Calculated properties

With RPBE ΔSCF on r2SCAN+rVV10 geometries, we obtain for a surface Ta atom (bonded to H and 10 Ta; level with the adsorbate-free surface's top heavy atom; one of 4 alike) beside reacted B2H6 (split into 2 × BH2 (on Ta) and 2 × H (on Ta)) on bare (110)-oriented tantalum surface (surface concentration Γ = 0.81 nm⁻²) (remark: its lab check passed, but had no case like this; other products may be lower) a core-level Ta 4f7/2 binding energy (from the Fermi level, calibrated to one measured line) of 21.99 eV and a core-level Ta 4f7/2 binding-energy shift (relative to the substrate's own line) of 0.42 eV.